{"compound": "S guest atom in an interstitial hole of the asymmetric 70° (10 -6 -4 1)/(8 -6 -2 -9) grain boundary of A3 (hcp) Ru", "system": "position 40 in the MLIP stability order of 76 sites (most stable = 1), coverage of 0.99 solute atoms per nm²", "method": "RPBE", "remark": "not checked against measurements", "segregation energy from its most stable site in bulk Ru (negative if bound) [eV]": -0.92}